| Formula | Symmetry | Theory | Remark | Curie Weiss temperature [K] |
|---|---|---|---|---|
| tetragonal RhMgSr2O6 | I4/m | DFT (r2SCAN) | - | -306 |
| trigonal NiTlKF6 | P-31c | r2SCAN+U | - | -0.48 |
| trigonal CrPbKF6 | P-31c | r2SCAN+U | - | 0.15 |
| trigonal HgLiRbF6 | P312 | DFT (r2SCAN) | - | 4.0 |
| triclinic Sn2FeBaF8 | P-1 | r2SCAN+U | - | -0.80 |
| K2Fe(CO3)2 | C2/m | r2SCAN+U | - | -50 |
| tetragonal AlNiIO6 | P42nm | DFT (r2SCAN) | - | -41 |
| rhombohedral Al4NiZnO8 | R3m | r2SCAN+U | - | -13 |
| Rb2CoBr2F2 | C2/m | r2SCAN+U+rVV10 | - | 5.7 |
| NbVNi2 | P4/mmm | DFT (r2SCAN) | With all its spins parallel, the crystal lies 17 meV per spin above this order in r2SCAN, which is far less than in the model. So its spins don't follow the model, and none of these values can be relied on | -161 |
| KFeHfS3 | P21/m | DFT (r2SCAN) | - | -744 |
| monoclinic Fe2Ca9N8 | C2/m | DFT (r2SCAN) | With all its spins parallel, the crystal lies 60 meV per spin above this order in r2SCAN, which is far more than in the model. So its spins don't follow the model, and none of these values can be relied on | -65 |
| orthorhombic AuCoNa4O5 | Cmcm | r2SCAN+U | - | -14 |
| trigonal VCaSeO6 | P-31c | DFT (r2SCAN) | - | -82 |
| BaCu3O4 | Cmmm | DFT (r2SCAN) | - | -188 |
| Cs3FeS3 | Cmce | DFT (r2SCAN) | - | -627 |